DFT results

transition-state theory on r2SCAN+rVV10 (no better than guessing on published processes) predicts that the initial uptake of Mo(CO)6 after the inhibitor acetylacetone (enol) (100 Pa; a full layer wherever it stays) on uncovered W(110) vs. NH$_2$/NH-terminated amorphous Si$_3$N$_4$ (4.3 and 4.3 per nm² respectively) (p$_{precursor}$ = 10 Pa) (remark: this method missed its lab check on sticking probabilities; first steps on ideal surfaces, not a film's selectivity; one patch of a glass that a learned potential made; the limits are for a further step that takes 1 s or no time; the slab has a lower form; this approach missed its lab check on selectivity; uptake on W(110) is rough) has a lower bound on the uptake rate on W(110) relative to that on Si$_3$N$_4$ at 350 °C, as log10 of -9.7 and an upper bound on log10 of the uptake-rate ratio, W(110) to Si$_3$N$_4$, at 350 °C of -7.5.